Calculated properties

* oxidative addition CoCl2(g) + CH3CH2I(g) → Co(C2H5)Cl2I(g): ωB97X-D3(BJ) (remark: spin-contaminated; a ground state's spin is unsure) q_Hirshfeld(Co) in the product 0.22 e